the iridium tin silicide Ir2Sn2Si (P6_3/mmc, no. 194) was studied in DFT (r2SCAN), where its ρ_calc equals 11.28 g/cm^3, its energy of cohesion equals 5.25 eV per atom and its electronic density of states at the Fermi level N(EF) equals 0.335 per eV per atom.
Ag2HgSnTe2Se2 (P1, no. 1) was studied in r²SCAN+rVV10, where its ρ_calc equals 6.49 g/cm^3, its signed distance to the hull of all other phases (positive above) equals 37 meV per atom and its energy of cohesion equals 2.82 eV per atom.
Within r²SCAN+rVV10, Sc5Ge2Te2 (Cmce, no. 64) is found to have a ρ_calc of 5.32 g/cm^3, a signed distance to the hull of all other phases (positive above) of 25 meV per atom, an energy of cohesion of 4.92 eV per atom and an electronic density of states at the Fermi level N(EF) of 0.70 per eV per atom.
MoSeS (P-3m1, no. 164) was studied in optB86b-vdW, where its ρ_calc equals 5.96 g/cm^3 and its signed distance to the hull of all other phases (positive above) equals 10 meV per atom.